Simulation summary

BaRu₂Cd (R-3m)
functional: DFT (r2SCAN)
formation energy from the elements: 0.3 eV/atom

BeZnSn₂P₂As₂ (P1)
functional: AM05
remark: doubtful: it includes the strain energy of another functional's geometry
formation energy from the elements: -0.2 eV/atom

ZnGa₂S₂Te₂ (P1)
functional: DFT (r2SCAN)
formation energy from the elements: -0.7 eV/atom

Nb₆PdRh (Pm-3)
functional: hybrid DFT (HSE06)
remark: doubtful: it includes the strain energy of another functional's geometry
formation energy from the elements: -0.3 eV/atom

TiTaSi₂ (P2/m)
functional: DFT-PBEsol
formation energy from the elements: -0.3 eV/atom

Na₂SrSiO₄ (I-42m)
functional: SCAN
formation energy from the elements: -2.7 eV/atom

LiScSe₂ (P-3m1)
functional: DFT (r2SCAN)
formation energy from the elements: -1.8 eV/atom

WSiC₂ (Pmn2₁)
functional: DFT (LDA)
remark: doubtful: it includes the strain energy of another functional's geometry
formation energy from the elements: 0.3 eV/atom

ZrTi₂CuIn₂ (I4/mmm)
functional: DFT-PBEsol
formation energy from the elements: -0.2 eV/atom

CsLiSeO₄ (F-43m)
functional: DFT (r2SCAN)
formation energy from the elements: -1.6 eV/atom

Ga₄SnSb₂Se (I-42m)
functional: DFT-PBEsol
formation energy from the elements: -0.2 eV/atom

RbAgInF₆ (C2)
functional: SCAN+rVV10
formation energy from the elements: -2.3 eV/atom

Li₂InGaO₄ (I-4)
functional: SCAN+rVV10
formation energy from the elements: -2.1 eV/atom

Sr₂SH₂ (I4/mmm)
functional: RPA@r2SCAN
formation energy from the elements: -1.3 eV/atom

SnPb₃STe₂Se (Pm)
functional: optB88-vdW
remark: doubtful: it includes the strain energy of another functional's geometry
formation energy from the elements: -0.5 eV/atom

AsTaO₄ (I4₁/a)
functional: DFT (r2SCAN)
formation energy from the elements: -2.0 eV/atom